| crystal | symmetry | system | theory | cleaving energy [J m⁻²] |
|---|---|---|---|---|
| MoO$_{10}$V$_2$W | P-4, No. 81 | sheet, 1-layer slab | PBE+D3(BJ) | 0.61 |
| MoReS$_4$ | Cm, No. 8 | sheet, 3 layers thick | PBE+D3(BJ) | 0.59 |
| GaInS$_2$ | P6$_3$mc, No. 186 | sheet, 1-layer slab | rVV10 | 0.31 |
| indium monosulfide | P6$_3$/mmc, No. 194 | sheet, 2 layers thick | PET-OMAD-S+D3(BJ) (machine-learned potential) | 0.48 |